DFT results

When Be₂C in No. 225 (+1.5% uniaxial strain along [110]) is calculated with GW (G0W0 from PBE), the calculated band gap is 1.83 eV.